crystal & case & theory & remark & result \\
\hline
RP-phase Sr3Ti2O7 & (001) film at -0.5% biaxial strain, space group I4/mmm & r²SCAN+rVV10 & not checked against measurements & normalized projection of the VBM onto O atoms 0.98; Ti contribution to the conduction band minimum 0.94 \\
TiO2:Ge (rutile, 1 Ge_Ti in 8 f.u.) & (110) film clamped to the lattice of SnO2, space group P1 & r²SCAN+rVV10 & not checked against measurements; for one orientation of the dopants & normalized projection of the VBM onto O atoms 0.99; Ti contribution to the conduction band minimum 0.86; O contribution to the conduction band minimum 0.08; Ge contribution to the conduction band minimum 0.05 \\
(Y, F) co-doped rutile TiO2 with 1 Y replacing Ti and 1 F replacing O in 16 formula units & lowest arrangement found, stress-free, space group Cm & r²SCAN+rVV10 & not checked against measurements; the rutile cell can't hold a distortion that may lower it & normalized projection of the VBM onto O atoms 0.97; Ti contribution to the conduction band minimum 0.96 \\
Gd-doped rutile TiO2 with 2 Gd replacing Ti and 1 O vacancy per 8 formula units & lowest arrangement found, stress-free, space group C2 & r²SCAN+rVV10 & not checked against measurements; 4f levels left out & normalized projection of the VBM onto O atoms 0.99; Ti contribution to the conduction band minimum 0.93; O contribution to the conduction band minimum 0.05 \\